- A-site-ordered spinel Cr4InLiS8: derived from Berry phases for the Born charges (r2SCAN) average In BEC 3.04 e